Calculated properties

Crystal  Space group  Theory  Result
inverse spinel zinc orthostannate  Imma  r²SCAN  a-axis hole mass m_h,a 0.79 m₀; effective hole mass parallel to b 15 m₀
magnesium chloride diammoniate (Mg(NH3)2Cl2)  Imma  r2SCAN+rVV10  effective hole mass parallel to b 0.72 m₀; hole effective mass along c 2.4 m₀; a-axis hole mass m_h,a 3.0 m₀
K2LaUTe4  P2/m  r2SCAN+rVV10  effective hole mass parallel to b 1.9 m₀; hole eff. mass (4° from a) 8.0 m₀
YbOCl  R-3m  r2SCAN+rVV10  effective mass of holes in the a–b plane 4.8 m₀; hole effective mass along c 2.6 m₀